DFT results

Task: estimate the r2SCAN on HSE06 geometries result for Mn on Zr's site in monoclinic ZrO2 (P21/c) (charge -1, spin 2, about C1 symmetry, nucleus: Zr with 7 O at 2.06 to 2.31 Å, 3.3 Å from the atom with the most spin) (remark: hardly checked against measurements for such a metal; the isotropic part lacks core polarization; in a test radical the isotropic part was over 25% off the all-electron value).
Answer: ⁹¹Zr dipolar hyperfine term T (A∥ = a_iso + 2T) -0.32 MHz

Task: estimate the r2SCAN + transition-state theory result for Cl interstitial in an amorphous In-Ga mixed oxide (In:Ga = 2:1 by moles of metal) (mean over sites) (remark: a learned potential made the glass; not checked against measurements; a lower hop is often missed; one hop doesn't show how mobile it is).
Answer: log10 of the lowest-barrier hop rate per second, charge -1, Cl moving to another site, at 100 °C -5.3, log10 of the lowest-barrier hop rate per second, charge -1, Cl moving to another site, at 250 °C -0.1 and log10 of the lowest-barrier hop rate per second, charge -1, Cl moving to another site, at 400 °C 2.7

Q: What does r2SCAN with semicore states give for a Zn atom (bonded to 4 O at 1.89 to 2.01 Å) in amorphous In-Ga-Zn oxide (In:Ga:Zn = 2:1:1) (defect-free, quenched sample 8) (remark: such values missed their lab check; a learned potential made the glass)?
A: The zinc-67 quadrupolar coupling C_Q is -20.4 MHz.

Q: What does RPBE on rescaled r2SCAN geometries give for a freestanding (0001) thin film (t = 2 nm) of Al3Cu2 (P-3m1, No. 164) (20 atomic layers, both faces Al-terminated and cut 0.95 Å above the next Cu layer, 300 K, current along [1-100]) (remark: not checked against measurements; run without spin, though it may be magnetic)?
A: The ballistic-limit G/W (chemical potential shift Δμ = -0.2 eV) is 16.1 G₀/nm, the ballistic-limit G/W (chemical potential shift Δμ = -0.1 eV) is 15.5 G₀/nm, the ballistic-limit G/W (chemical potential shift Δμ = +0.1 eV) is 15.8 G₀/nm and the ballistic-limit G/W (chemical potential shift Δμ = +0.2 eV) is 16.0 G₀/nm.

Q: What does PBEsol give for the band of the skeletal bend at Si bonded to B and three Si (mixed with the torsion of BH2 bonded to B; motion of the slab's own bonds; one mode per cell) at the reacting site after the step Si-H* + B2H6 → Si-B2H5* + H2 on H-terminated Si(100)-(2×1) (one H per dimer atom) (1.2 nm² cell) (remark: the product may have lower forms)?
A: The harmonic vibrational frequency is 442 1/cm.

Q: What does HSE06 give for a F dopant on an O site complexed with a La dopant on a Hf site in monoclinic hafnium oxide (charge -1, spin 1/2, on the O site with 3 Hf at a mean 2.08 Å, about C1 symmetry, nucleus: F with 2 Hf at 2.12 to 2.20 Å, 1 La at 2.34 Å and 1 O at 2.42 Å, part of the defect, 2.12 Å from the atom with the most spin) (remark: this charge is never the stable one; in a test radical the isotropic part was over 25% off the all-electron value)?
A: The isotropic ¹⁹F hyperfine coupling constant is 13.2 MHz and the ¹⁹F dipolar hyperfine coupling T (A∥ = A_iso + 2T) is 6.22 MHz.

Q: What does r2SCAN with semicore states give for an In atom (bonded to 4 O at 2.03 to 2.11 Å) in amorphous In-Zn oxide (In:Zn = 5:1) (defect-free, quenched sample 6) (remark: such values missed their lab check, which had only other elements; a learned potential made the glass)?
A: The nuclear quadrupole interaction constant C_Q(¹¹⁵In) is 225 MHz.

Task: estimate the RPBE on r2SCAN+rVV10 geometries result for single Re atom on freestanding 1T-PtS2 monolayer with two S vacancies at nearest sites on opposite faces (remark: not checked against measurements; may not be converged; the empty opening is metastable; a trap on the path costs more to leave).
Answer: Eb for penetration through the sheet, from the landing site 0.52 eV

Q: What does LDA give for polar orthorhombic (Pca21) HfO2 with Er on 6.25% of the cation sites and compensating vacancies on 1.56% of the O sites ((111) film at +2% biaxial strain, one quasi-random Hf30Er2O63 cell, uniform polarization reversal through the tetragonal structure) (remark: not checked against measurements; the tetragonal structure is distorted)?
A: The ferroelectric switching energy barrier is 43.2 meV per formula unit, the energy difference between the reversed and initial states at fixed dopant positions is 11.1 meV per formula unit and the Psp (half the switching charge along c) is 47.3 μC/cm².

Task: estimate the one-shot HSE06 on r2SCAN+rVV10 orbitals and geometries result for an unsupported (110) slab of rutile TiO2 (space group P42/mnm) containing 6 cation layers (2×1 cell, bare, doped with 1 Al for Ti and 1 interstitial H per 38 Å² cell, dopants in the second cation layer) (remark: not checked against measurements; one-shot gaps come out too wide in this compound; the k-mesh can miss a band edge).
Answer: electron affinity of the surface near the dopants 4.45 eV, χ (surface far from the dopants) 4.37 eV and calculated energy band gap (counting any surface states) 3.95 eV

Task: estimate the r²SCAN result for an In atom (neighbours O at 2.07, 2.10, 2.11, 2.11 and 2.26 Å; nearest metal Ga at 2.91 Å; 2.33 Å from the defect) at an O vacancy (charge +2; the missing O was bonded to 4 In; nearest metals In at 2.3 Å, In at 2.5 Å, In at 2.6 Å, In at 2.9 Å and In at 3.2 Å) in amorphous multicomponent oxide with In, Ga and Zn cations in a mole ratio of 3:2:1 (remark: not checked against measurements; a learned potential made the glass; without the cell's charged background, about 0.2 eV higher per unit of positive charge; with the core hole its sign may differ).
Answer: initial-state indium 1s core-electron binding energy minus its mean value in the film without defects 0.50 eV and initial-state In 1s core-level binding energy shift relative to the same atom in the defect-free structure 0.92 eV

Q: What does PBEsol give for the band of the Al-O stretch of OH bonded to Al (mixed with the motion of the slab's own bonds; bend of OH bonded to Al; the lower in wavenumber of 2 such; one mode per cell) at the reacting site before the step O-H* + HfCl4 → O-HfCl3* + HCl on amorphous Al2O3 with 7.2 OH per nm² (1.1 nm² cell) (remark: not checked against measurements; one small patch, and a learned potential made the glass; other bonds also changed, which the equation doesn't show; less sure, as it couples to atoms that were held)?
A: The IR intensity per cell with the field normal to the surface is 1.6 km/mol.

Task: estimate the rev-vdW-DF2//r2SCAN+rVV10 result for the reaction Br(g) → Br(surface) on initially bare Ru(10-10), after adsorbing 6.5 Br per nm² (0.92 nm² cell) (remark: r2SCAN+rVV10 missed its lab check; r2SCAN+rVV10's magnetism here may be an artefact).
Answer: mean differential reaction energy over the range from zero to this coverage -3.56 eV

Task: estimate the r2SCAN+rVV10 result for O-deficient, Lu-doped monoclinic Hf0.5Zr0.5O2 (P21/c), 6.25% of cation sites holding Lu and 1.56% of O sites empty for charge neutrality (clamped to the polar phase's (001) plane at +2% biaxial strain, in its own lowest orientation, one quasi-random Hf15Zr15Lu2O63 cell).
Answer: average Bader charge of O -1.35 e

Task: estimate the DD-r2SCAN result for a Pd dopant on a Ga site in CuAu-I ordered In0.5Ga0.5As (net spin 1 μB at charge 0 and 0 μB at charge -1).
Answer: (0/-) defect level above the top of the valence band 0.44 eV and (0/-) defect level below the bottom of the conduction band 0.22 eV

Task: estimate the PBEsol ΔSCF on r2SCAN+rVV10 geometries result for a C atom (bonded to 2 O and C) of intact adsorbed acetic acid on amorphous Ta2O5 with 4.7 OH groups/nm² (coverage 0.79 per nm²) (remark: not checked against measurements; one small patch, and a learned potential made the glass; the surface is metastable, as it has a lower form; at best metastable, as a reacted form is lower; less sure, as electrons probably drifted into a level that the hole pulls down).
Answer: C 1s binding energy minus that of C bonded to 2 O and C in gaseous AcOH -1.18 eV

Task: estimate the r2SCAN + T-matrix and Boltzmann transport result for a Mo dopant on an Al site in AlSb (aluminum antimonide) (charge +1, 2 unpaired electrons, no free-carrier scattering) (remark: this method missed its lab check on dopants that give free carriers; the defect's scattering is probably a little low; leaves out scattering by the defect's spin or reorientation).
Answer: κL at room temperature with 1 × 10¹⁷ defects/cm³ 62.7 W/m·K, κL at room temperature with 1 × 10¹⁸ defects/cm³ 61.5 W/m·K, lattice thermal conductivity at room temperature for a defect concentration of 1 × 10¹⁹ cm⁻³ 52.7 W/m·K, lattice thermal conductivity κL (300 K, 1e20 defects/cm³) 28.5 W/m·K and phonon heat conductivity for 1 × 10²¹ defects per cubic centimeter at room temperature 10.2 W/m·K

Task: estimate the r2SCAN+rVV10 result for the etch step (*O)SiF3 + HF(g) + NH3(g) → *OH + NH3(g) + SiF4(g) (HF breaking the last Si-O back bond, with NH3 as the proton's relay; once the site has reacted with 2 HF) on SiO2(101) (α-cristobalite, 4.9 F/nm²) (1.63 nm² cell).
Answer: zero-point energy correction to the reaction energy from separated reactants to separated products 0.08 eV

Task: estimate the PBEsol result for W diffusion along the Σ5 (001) twist grain boundary in bcc Mo (remark: the same calculation in r2SCAN missed its lab check).
Answer: E_seg relative to the most stable bulk Mo site (negative = bound) 0.03 eV

Task: estimate the r²SCAN result for a Zn atom (bonded to 4 O; 3.13 Å from the defect) at an O vacancy (charge +2; the missing O was bonded to 3 In and 1 Zn; nearest metals Zn at 2.1 Å, In at 2.5 Å, In at 2.6 Å, In at 2.8 Å and Zn at 3.1 Å) in amorphous multicomponent oxide with In, Ga and Zn cations in a mole ratio of 5:1:3 (remark: not checked against measurements; a learned potential made the glass; includes a lasting rearrangement of the glass; without the cell's charged background, about 0.2 eV higher per unit of positive charge; with the core hole its sign may differ).
Answer: initial-state zinc 1s core-electron binding energy minus its mean value in the film without defects -0.30 eV and initial-state Zn 1s core-level binding energy shift relative to the same atom in the defect-free structure -0.17 eV

Q: What does PBEsol give for an atomic Si adsorbate on the (100)-oriented surface of Cu (copper) (Fm-3m, No. 225) (unreconstructed, with the step along [011], on the vicinal (9 -1 1) surface with terraces 11.4 Å wide, one Si per 7.6 Å of step, with Si at the step, bonded to 2 Cu of the step's edge and 2 Cu of the terrace) (remark: not checked against measurements; on a coarse k-mesh; may be a saddle)?
A: The E − E(most stable step site) is 0.38 eV.

Task: estimate the HSE06 (relaxed in HSE06) result for one F atom replacing one O atom in amorphous In-Ga oxide (In:Ga atomic ratio 1:5) (at an O site originally bonded to Ga at 1.85 Å, Ga at 1.85 Å, Ga at 1.89 Å, Fermi level at the conduction band minimum, against ½F2 and ½O2) (remark: a learned potential made the glass; not checked against measurements; one site in one model; includes a lasting rearrangement of the glass).
Answer: E_f (q = +1) 0.10 eV

Q: What does harmonic transition-state theory on optB88-vdW//rev-vdW-DF2 give for the reaction [CH3][N]1[SiH]2[N]([CH3])[C]12[CH3]* → cyclo[C(CH3)(NCH3)N(CH3)SiH]* on Ni/Si-terminated NiSi(010) (axes b < a < c) (remark: the same calculation in rev-vdW-DF2 missed its lab check on barriers; a pose with a barely broken bond is lower; it probably has a faster way to split; further bonds break past the saddle)?
A: The log10(kf/s⁻¹) at 200 °C is 8.7, the log10(kf/s⁻¹) at 300 °C is 9.6 and the log10(kf/s⁻¹) at 400 °C is 10.2.

Task: estimate the r2SCAN+rVV10//rev-vdW-DF2 result for HCl dissociation (HCl* → Cl* + H*) on Al/Rh-terminated RhAl(110) carrying 8.9 preadsorbed O per square nanometre (1.01 nm² cell) (remark: not checked against measurements; the surface itself rearranges; an adsorbed state may be short-lived; only a state on top of the layer, and a chemisorbed one may have been missed; may include a further rebuilding of the surface).
Answer: ΔE_rxn (species adsorbed separately) -1.58 eV